Simulation summary

r2SCAN+rVV10 predicts that the band of the Si-O stretch of OH bonded to Hf and Si (one mode per cell) at the reacting site before the step O-HfCl3* + tBuOH → O-HfCl2(OtBu)* + HCl (earlier: HfCl4 binds at O-H and loses Cl as HCl) on (101) surface of α-cristobalite SiO$_2$ with 4.9 Q³ silanols/nm² (simulation cell of 1.6 nm²) has a mean bond distance of the stretching bonds of 1.675 angstrom and a Cartesian harmonic force constant k coupling the two atoms along their bond of 18.7 eV/Å².